HSE06 run on α-quartz SiO2, Zr substituting for Si, charge -1, spin 1/2, about C2 symmetry, nucleus: O with 2 Si at 1.61 to 1.63 Å, 3.42 Å from the atom with the most spin, mean of 2 alike (remark: a lower, rearranged state exists) finished: p-orbital spin population in the atom's PAW sphere = 0.001 electrons